Computed values

At the binary-encounter-Bethe (BEB) theory on G0W0 levels//ωB97X-D3(BJ) level, gaseous ZrMe(OMe) (name: methoxo(methyl)zirconium) (remark: not checked against measurements; a ground state's spin is unsure) shows a total electron impact ionisation cross-section at 50 eV of 14.5 Å², a total electron impact ionisation cross-section at 70 eV of 14.9 Å², a total electron impact ionisation cross-section at 100 eV of 14.2 Å², a total electron impact ionisation cross-section at 200 eV of 11.1 Å², a total electron impact ionisation cross-section at 500 eV of 6.44 Å² and a total electron impact ionisation cross-section at 1000 eV of 3.89 Å².
At the DFT (r2SCAN) level, tantalum trialuminide (I4/mmm) (D0₂₂, [110] uniaxial compression, all other stress components zero) shows a strain energy at 0.8% compressive strain of 1.0 meV/atom, a strain energy at 2% compressive strain of 6.6 meV/atom, a strain energy at 4% compressive strain of 28.4 meV/atom, a strain energy at 6% compressive strain of 68.1 meV/atom, a strain energy at 8% compressive strain of 129.2 meV/atom and a strain energy at 10% compressive strain of 215.6 meV/atom.
At the r²SCAN with half a core hole level, an O atom (neighbours Zn at 2.03 Å (which has 4 O), Zn at 2.08 Å (4 O), In at 2.09 Å (5 O), In at 2.17 Å (5 O); 3.36 Å from the defect) at an O vacancy (charge +2; the missing O was bonded to 3 In; nearest metals In at 2.0 Å, In at 2.3 Å, Zn at 3.3 Å, In at 3.3 Å and In at 3.6 Å) in indium zinc oxide (amorphous, 2 In per 1 Zn) (remark: such values missed their lab check; a learned potential made the glass; the structure isn't a minimum in HSE06; includes a lasting rearrangement of the glass) shows an oxygen K-edge absorption threshold shift ΔE relative to the same atom in the absence of the defect of -0.25 eV and an O K-edge absorption centroid shift relative to the same atom without the defect of 0.39 eV.
At the rev-vdW-DF2 level, a single zirconium atom on the ruthenium (0001) surface covered by a full monolayer of hydrogen at fcc hollow sites (remark: the same calculation in r2SCAN+rVV10 missed its lab check on barriers; it may sink or react before it hops) shows a minimum activation energy for surface diffusion by hopping of 0.576 eV.